First-principles data

* the gas-phase reaction Si(NCO)(NMe2)3 → Si(NMe2)3 + NCO: PBE0-D3(BJ) (remark: not checked against measurements) bond dissociation enthalpy at 298 K 516.9 kJ/mol, ΔrS(298 K, 1 bar) 178 J/(mol K)
* gas-phase reaction Ge(OEt)4 → Ge(OEt)3 + OEt: PBE0-D3(BJ) (remark: not checked against measurements) bond dissociation enthalpy at 298 K 359.3 kJ/mol, ΔrS(298 K, 1 bar) 220 J/(mol K)
* gas-phase reaction GaMe2(NHtBu) → GaMe2 + NHtBu: ωB97M(2)//PBE0-D3(BJ) (remark: not checked against measurements) bond dissociation enthalpy at 298 K 370.7 kJ/mol
* the gas-phase reaction Se(iBu)2 → Se(iBu) + iBu: PBE0-D3(BJ) bond dissociation enthalpy at 298 K 263.9 kJ/mol, ΔrS(298 K, 1 bar) 201 J/(mol K)
* gas-phase reaction Ir(CO)4 → Ir(CO)3 + CO: CCSD(T)//PBE0-D3(BJ) (remark: not checked against measurements) bond dissociation enthalpy at 298 K 116.1 kJ/mol
* gas-phase reaction AlMe2(OSiMe3) → AlMe2 + OSiMe3: r²SCAN-D4//PBE0-D3(BJ) (remark: not checked against measurements) bond dissociation enthalpy at 298 K 541.6 kJ/mol
* gas-phase reaction V(CF3)4 → V(CF3)3 + CF3: ωB97M-V//PBE0-D3(BJ) (remark: the functionals disagree widely; a species has a lower, rearranged form) bond dissociation enthalpy at 298 K 226.1 kJ/mol, reaction Gibbs energy, ΔrG, at T = 298 K and p = 1 bar 156 kJ/mol, reaction Gibbs energy, ΔrG, at T = 500 K and p = 1 bar 111 kJ/mol, reaction Gibbs energy, ΔrG, at T = 700 K and p = 1 bar 68 kJ/mol
* the gas-phase reaction WCl(NH2)5 → WCl(NH2)4 + NH2: CCSD(T)//PBE0-D3(BJ) (remark: not checked against measurements) bond dissociation enthalpy at 298 K 202.3 kJ/mol
* gas-phase reaction Ru(EtCp)Me(CO)2 → Ru(EtCp)Me(CO) + CO: r²SCAN-D4//PBE0-D3(BJ) (remark: this method missed its lab check) bond dissociation enthalpy at 298 K 230.8 kJ/mol
* gas-phase reaction RuCl3 → RuCl2 + Cl: ωB97M(2)//PBE0-D3(BJ) (remark: not checked against measurements; spin-orbit coupling is treated only roughly) bond dissociation enthalpy at 298 K 240.1 kJ/mol
* gas-phase reaction RhCp(CO)(PEt3) → RhCp(CO) + PEt3: ωB97M-V//PBE0-D3(BJ) (remark: not checked against measurements; a ground state's spin is unsure) bond dissociation enthalpy at 298 K 253.4 kJ/mol, reaction Gibbs energy, ΔrG, at T = 298 K and p = 1 bar 195 kJ/mol, reaction Gibbs energy, ΔrG, at T = 500 K and p = 1 bar 154 kJ/mol, reaction Gibbs energy, ΔrG, at T = 700 K and p = 1 bar 113 kJ/mol
* gas-phase reaction Mg(NiPr2)2 → Mg(NiPr2) + NiPr2: PBE0-D3(BJ) (remark: not checked against measurements) bond dissociation enthalpy at 298 K 289.0 kJ/mol, ΔrS(298 K, 1 bar) 195 J/(mol K)
* gas-phase reaction AlMeCl2(NMe3) → AlMeCl2 + NMe3: CCSD(T)//PBE0-D3(BJ) bond dissociation enthalpy at 298 K 159.6 kJ/mol
* gas-phase reaction V(iPr)4 → V(iPr)3 + iPr: ωB97M-V//PBE0-D3(BJ) bond dissociation enthalpy at 298 K 184.3 kJ/mol, reaction Gibbs energy, ΔrG, at T = 298 K and p = 1 bar 125 kJ/mol, reaction Gibbs energy, ΔrG, at T = 500 K and p = 1 bar 85 kJ/mol, reaction Gibbs energy, ΔrG, at T = 700 K and p = 1 bar 46 kJ/mol
* gas-phase reaction Zr(MeCp)(NEtMe)3 → Zr(MeCp)(NEtMe)2 + NEtMe: ωB97M(2)//PBE0-D3(BJ) (remark: not checked against measurements) bond dissociation enthalpy at 298 K 353.4 kJ/mol
* gas-phase reaction Ba(OH)2 → Ba(OH) + OH: ωB97M(2)//PBE0-D3(BJ) (remark: not checked against measurements) bond dissociation enthalpy at 298 K 435.5 kJ/mol
* the gas-phase reaction Si(CH2tBu)F3 → SiF3 + CH2tBu: ωB97M(2)//PBE0-D3(BJ) bond dissociation enthalpy at 298 K 416.2 kJ/mol
* gas-phase reaction AsH2(hmds) → AsH2 + hmds, hmds: bis(trimethylsilyl)amido: CCSD(T)//PBE0-D3(BJ) (remark: not checked against measurements) bond dissociation enthalpy at 298 K 290.1 kJ/mol
* the gas-phase reaction Sn(CH2tBu)Cl3 → SnCl3 + CH2tBu: CCSD(T)//PBE0-D3(BJ) bond dissociation enthalpy at 298 K 289.1 kJ/mol
* gas-phase reaction Sb(vinyl)3 → Sb(vinyl)2 + vinyl: ωB97M(2)//PBE0-D3(BJ) (remark: not checked against measurements) bond dissociation enthalpy at 298 K 274.4 kJ/mol
* the gas-phase reaction GaCl2(iPr-amd) → GaCl2 + iPr-amd, iPr-amd: N,N'-diisopropylacetamidinato: r²SCAN-D4//PBE0-D3(BJ) (remark: not checked against measurements) bond dissociation enthalpy at 298 K 391.3 kJ/mol
* gas-phase reaction SbCl2(OSiMe3) → SbCl2 + OSiMe3: CCSD(T)//PBE0-D3(BJ) (remark: not checked against measurements) bond dissociation enthalpy at 298 K 382.7 kJ/mol
* gas-phase reaction NbF5(CO) → NbF5 + CO: PBE0-D3(BJ) (remark: not checked against measurements) bond dissociation enthalpy at 298 K 30.3 kJ/mol, ΔrS(298 K, 1 bar) 137 J/(mol K)
* gas-phase reaction W(O)Me4 → W(O)Me3 + Me: CCSD(T)//PBE0-D3(BJ) bond dissociation enthalpy at 298 K 188.7 kJ/mol